Calculated properties

formula & space group & case & functional & remark & result \\
\hline
Ti$_3$MnO$_8$ & P6$_3$mc, #186 & neutral missing O atom (site 2 of 4), cell size N$_{atoms}$ = 24 & DFT-PBE & - & net spin moment of the cell 8 μB; largest spin moment on one atom 3.414 μB \\
vacancy-ordered double perovskite rubidium hexachlorostannate & - & Al atom occupying a Sn lattice site, 1-in-4 replacement & PBE+D3(BJ) & - & net spin moment of the cell 0.911 μB; largest spin moment on one atom 0.099 μB \\
MoVSeTe$_3$ & P3m1, #156 & neutral Mo antisite on the Te site (site 3 of 3), cell size N$_{atoms}$ = 24 & rev-vdW-DF2 & doubtful & net spin moment of the cell 2.65 μB \\
BaSrCuO$_2$Br & R3m, #160 & La atom occupying a Ba lattice site, 1-in-4 replacement & DFT-PBE & doubtful: the moment doesn't fit the electron count, so bands are partly filled on this k-mesh & net spin moment of the cell 0.842 μB; largest spin moment on one atom 0.036 μB \\
Al$_2$GaP$_3$ & P3m1, #156 & Si atom occupying an Al lattice site (site 2 of 2), 1-in-8 replacement & DFT-PBEsol & doubtful & net spin moment of the cell 0.355 μB; largest spin moment on one atom 0.034 μB \\
beta-potassium bismuth sulfide & - & neutral Bi antisite on the S site, cell size N$_{atoms}$ = 28 & r²SCAN+rVV10 & - & net spin moment of the cell 1 μB; largest spin moment on one atom 0.244 μB \\
2H-silver gallium oxide & - & N atom occupying an O lattice site, N doping level: 6.25% & HSE06+D3(BJ) & doubtful & net spin moment of the cell 0.500 μB; largest spin moment on one atom 0.147 μB \\
Sc2Se2Te & - & neutral Te vacancy in a sheet, 35-atom cell & DFT-PBEsol & doubtful: the moment doesn't fit the electron count, so bands are partly filled on this k-mesh & net spin moment of the cell 1.232 μB; largest spin moment on one atom 0.142 μB \\
Mg2SnSiN4 & I-4 & Cu substituting for Mg (site 2 of 2), 1 in 8 & DFT-PBE & doubtful: the moment doesn't fit the electron count, so bands are partly filled on this k-mesh & net spin moment of the cell 0.874 μB; largest spin moment on one atom 0.386 μB \\
cristobalite-type boron arsenate & - & neutral missing B atom, cell size N$_{atoms}$ = 30 & DFT-r2SCAN & - & net spin moment of the cell 1 μB; largest spin moment on one atom 0.414 μB \\
B-tantalum pentoxide & - & N atom occupying an O lattice site (site 1 of 3), N doping level: 10% & r²SCAN+rVV10 & - & net spin moment of the cell 1 μB; largest spin moment on one atom 0.543 μB \\
Ba$_2$LiOsO$_6$ & Fm$\bar{3}$m, #225 & Sr atom occupying a Ba lattice site, Sr doping level: 25% & DFT-PBE & - & net spin moment of the cell 1.1 μB; largest spin moment on one atom 0.225 μB \\
GeSi$_3$ & Pm, #6 & In atom occupying a Ge lattice site (site 1 of 3), 1-in-6 replacement & DFT-r2SCAN & doubtful & net spin moment of the cell 0.331 μB; largest spin moment on one atom 0.043 μB \\
Mg$_4$S$_2$SeTe & Imma, #74 & As atom occupying a S lattice site (site 1 of 2), 1-in-8 replacement & revTPSS & doubtful & net spin moment of the cell 0.222 μB; largest spin moment on one atom 0.065 μB \\
MgCdGa$_4$O$_8$ & F$\bar{4}$3m, #216 & neutral Cd antisite on the Ga site, cell size N$_{atoms}$ = 28 & DFT-r2SCAN & doubtful & net spin moment of the cell 1 μB \\
BiSb$_3$Te$_6$ & - & Br atom occupying a Te lattice site (site 1 of 6) in a sheet, 1-in-12 replacement & DFT-PBE & doubtful & net spin moment of the cell 0.288 μB; largest spin moment on one atom 0.018 μB \\